Calculated properties

ZrOTe in P4/nmm by HSE06+D3 → calculated band gap 1.17 eV
LaSeI in Pmmn by HSE06 hybrid DFT → calculated band gap 3.46 eV